When Mo3Y2O12 (space group P-421m) is calculated with r²SCAN (remark: signs depend on the cell's orientation), the linear electrooptic coefficient r63 (electronic only) is -0.70 pm/V and the linear electrooptic coefficient r41 (electronic only) is -0.67 pm/V.
When conduction electrons in SmTe2 (space group P4/nmm) is calculated with r2SCAN+SOC (remark: The undoped crystal's own electrons and holes change the coefficient by 10 μV/K or more up to 10²⁰ per cm³ at 300 K, up to 10²¹ at 600 K and up to 10²¹ at 900 K, and the second set's often at heavier doping and lower temperature too. Those values, of which some even have their sign reversed, hang on the overlap, and on giving electrons and holes the same relaxation time. r2SCAN can close a real gap), the Seebeck coefficient S at T = 900 K and doping concentration 1e+18 cm⁻³ is 2 μV K⁻¹, the Seebeck coefficient S at T = 900 K and doping concentration 1e+19 cm⁻³ is 2 μV K⁻¹, the Seebeck coefficient S at T = 900 K and doping concentration 1e+20 cm⁻³ is 2 μV K⁻¹ and the Seebeck coefficient S at T = 900 K and doping concentration 1e+21 cm⁻³ is 1 μV K⁻¹.
When SnZrCa2N4 (space group P2/m) is calculated with r²SCAN, the frequency of the strongest IR mode is 284 1/cm, the highest infrared intensity among the vibrational modes is 4123 km/mol, the ΣI_IR is 13831 km/mol and the maximum polar LO phonon wavenumber is 617 1/cm.
We ran r²SCAN on Ga5As2PS3 (space group Pmm2) (remark: signs depend on the cell's orientation) and found that its linear electrooptic coefficient r51 (electronic only) is -2.33 pm/V, its linear electrooptic coefficient r23 (electronic only) is 2.43 pm/V, its linear electrooptic coefficient r13 (electronic only) is -2.27 pm/V, its linear electrooptic coefficient r42 (electronic only) is 2.36 pm/V and its linear electrooptic coefficient r33 (electronic only) is -0.25 pm/V.
We ran r2SCAN+SOC on conduction electrons in 2H-InAgO2 (remark: The undoped crystal's own electrons and holes change the coefficient by 10 μV/K or more up to 10¹⁹ per cm³ at 900 K, and the second set's often at heavier doping and lower temperature too. Those values hang on the gap, and on giving electrons and holes the same relaxation time. r2SCAN usually makes a gap too narrow. HSE06 gives these bands a gap of 1.64 eV) and found that its maximum power factor divided by relaxation time at 300 K is 2.4 ×10¹⁰ W/(m K² s), its maximum power factor divided by relaxation time at 600 K is 6.6 ×10¹⁰ W/(m K² s) and its maximum power factor divided by relaxation time at 900 K is 12 ×10¹⁰ W/(m K² s).
When mobile holes (h⁺) in SnZnCuAgSe4 (space group I-4) is calculated with HSE06+SOC, the maximum power factor divided by relaxation time at 300 K is 10 ×10¹⁰ W/(m K² s), the maximum power factor divided by relaxation time at 600 K is 35 ×10¹⁰ W/(m K² s) and the maximum power factor divided by relaxation time at 900 K is 61 ×10¹⁰ W/(m K² s).
When PdCuAgF6 (space group P42nm) is calculated with r²SCAN, the r.m.s. amplitude of thermal vibration of F along the c-axis at T = 298 K is 0.125 Å and the root mean square atomic displacement (F, ⊥ c, 298 K) is 0.139 Å.
When WFe2Ba3O9 (space group P-3m1) (T/K = 300) is calculated with r2SCAN+U, the a-axis κph within one 100 nm crystallite is 3.3 W m-1 K-1, the phonon thermal conductivity in the b direction inside one 100 nm grain is 3.3 W m-1 K-1 and the lattice contribution to the thermal conductivity along c within one grain of size 100 nm is 3.7 W m-1 K-1.
When conduction electrons in ordered Cd0.25Zn0.75Se (space group Amm2) is calculated with HSE06+SOC, the Seebeck coefficient S at T = 600 K and doping concentration 1e+18 cm⁻³ is -327 μV K⁻¹, the Seebeck coefficient S at T = 600 K and doping concentration 1e+19 cm⁻³ is -148 μV K⁻¹ and the Seebeck coefficient S at T = 600 K and doping concentration 1e+20 cm⁻³ is -44 μV K⁻¹.
When Ta2MgS4 (space group Imm2) is calculated with HSE06+SOC, the a-axis Seebeck coefficient αa (undoped, T = 300 K) is -135 μV K⁻¹, the a-axis Seebeck coefficient αa (undoped, T = 600 K) is -63 μV K⁻¹, the a-axis Seebeck coefficient αa (undoped, T = 900 K) is -23 μV K⁻¹, the Sb (undoped, 300 K) is -43 μV K⁻¹, the Sb (undoped, 600 K) is -61 μV K⁻¹ and the Sb (undoped, 900 K) is -61 μV K⁻¹.
We ran r²SCAN on Al2GeO5 (space group Cmcm) (T/K = 300) and found that its upper cut-off frequency enclosing 50% of the integrated spectral thermal conductivity κ(ω) is 86 1/cm and its upper cut-off frequency enclosing 90% of the integrated spectral thermal conductivity κ(ω) is 316 1/cm.
We ran r²SCAN on FeAsP (space group Pmn21) (T/K = 300) and found that its phonon frequency at 50% of cumulative κ_lat (grain size 100 nm) is 162 1/cm and its phonon frequency at 90% of cumulative κ_lat (grain size 100 nm) is 300 1/cm.